| crystal | space group | case | theory | remark | result |
|---|---|---|---|---|---|
| GeSi2N4 | No. 9 | (001)-plane biaxial strain: -3% | GFN1-xTB (tight binding) | doubtful | direction-averaged hole mass mh (harmonic mean) 2.525 m_e |
| Fe3CoMnNi | No. 99 | constrained to the Fe3CoPdNi lattice | PBE | - | net spin moment 2.02 μB per atom |